transition-state theory on PBEsol predicts that a single hafnium adatom at an A-type step, with its square microfacet, on Rh(111) (remark: the same calculation in r2SCAN+rVV10 missed its lab check on barriers; the prefactor is assumed, and may be tenfold off) has a k_ex,down per path (T = 25 °C) of 200000 s⁻¹, a k_ex,down per path (T = 100 °C) of 5e+06 s⁻¹, a k_ex,down per path (T = 250 °C) of 2e+08 s⁻¹ and a k_ex,down per path (T = 400 °C) of 1.5e+09 s⁻¹.

transition-state theory on PBEsol with r²SCAN+rVV10's prefactor gives an adsorbed Cr monomer at a type-B step (triangular microfacet) on Au(111) (remark: the same calculation in r2SCAN+rVV10 missed its lab check on barriers; the prefactor is assumed, and may be tenfold off) a k_ex,down per path (T = 25 °C) of 8.5e+09 s⁻¹, a k_ex,down per path (T = 100 °C) of 2.6e+10 s⁻¹ and a k_ex,down per path (T = 250 °C) of 9.1e+10 s⁻¹.

transition-state theory on PBEsol with r²SCAN+rVV10's prefactor gives a lone aluminum adatom at a B step on Al(111) whose edge has magnesium in every second site (remark: the same calculation in r2SCAN+rVV10 missed its lab check on barriers; the added element's arrangement is assumed; the prefactor is assumed, and may be tenfold off; only a scale, as the barrier is under 3 kT) a k_ex,down per path (T = 25 °C) of 1.6e+12 s⁻¹, a k_ex,down per path (T = 100 °C) of 1.7e+12 s⁻¹, a k_ex,down per path (T = 250 °C) of 1.8e+12 s⁻¹ and a k_ex,down per path (T = 400 °C) of 1.9e+12 s⁻¹.

transition-state theory on r²SCAN+rVV10 predicts that a lone Sn adatom at a step of Pt(100) whose edge runs along a close-packed row (remark: this method missed its lab check on barriers; the program warned about an electronic state; the prefactor is assumed, and may be tenfold off) has a k_ex,down per path (T = 25 °C) of 3.2e-05 s⁻¹, a k_ex,down per path (T = 100 °C) of 0.080 s⁻¹, a k_ex,down per path (T = 250 °C) of 600 s⁻¹ and a k_ex,down per path (T = 400 °C) of 84000 s⁻¹.